First-principles data

We ran r2SCAN+U on WCoSr2O6 (space group C2/m) and found that its b-axis electron effective mass is 0.98 m_0 and its a-axis electron effective mass is 1.9 m_0.
We ran DFT-r2SCAN on Mn2CaSr3O5S2 (space group I-4m2) and found that its in-plane (ab) electron effective mass is 0.60 m_0.